Simulation summary

Within r2SCAN+rVV10, the reaction N-H* + Ru(EtCp)(NC4H4) → N-Ru(NC4H4)* + EtCpH (Ru(EtCp)(NC4H4) = (ethylcyclopentadienyl)(pyrrolyl)ruthenium) on amorphous Si3N4 with 4.3 NH2 and 4.3 NH per nm² (1.16 nm² cell) (remark: this method missed its lab check on barriers; its edge-sharing tetrahedra may be unusually reactive; one patch of a glass that a learned potential made; the slab has a lower form) is found to have an activation energy E_a referenced to the adsorbed state of 2.09 eV and a TS energy relative to separated reactants of 1.14 eV.